Formula; Case; Functional; Remark; Thermochemical onset at 0 K [eV]
gas-phase ion-pair formation e⁻ + TMCTS → C3H13O4Si4⁺ (SMILES C[SiH]1O[SiH]O[SiH](C)O[SiH](C)O1) (rearranged) + CH3⁻ + e⁻; parent molecule: 2,4,6,8-tetramethylcyclotetrasiloxane; ωB97M-V//ωB97X-D3(BJ); not checked against measurements; 9.48
gas-phase EI fragmentation BOBr + e⁻ → [BO]⁺ + Br + 2e⁻; -; PBE0-D3(BJ)//ωB97X-D3(BJ); not checked against measurements; 17.64
ionizing electron collision that splits a free LuI molecule to give I + Lu⁺ + 2e; -; B2GP-PLYP-D3(BJ)//ωB97X-D3(BJ); "not checked against measurements; includes a large, rough spin-orbit shift"; 9.37
gas-phase dissociative ionization e⁻ + α-terpinene → C10H15⁺ (SMILES C[C](C)C1=CC=C(C)CC1) + H + 2 e⁻; parent molecule: 1-isopropyl-4-methyl-1,3-cyclohexadiene; CCSD(T)//ωB97X-D3(BJ); -; 9.55